SevenNet-l3i5 (machine-learned potential) run on trigonal ReVS3Te [P3m1] (remark: doubtful: it includes the strain energy of another functional's geometry) finished: formation energy = -0.42 eV/atom
DFT-PBEsol run on orthorhombic CdB2CSn [Ima2], P = 9 GPa finished: cell volume per atom = 13.8 A^3/atom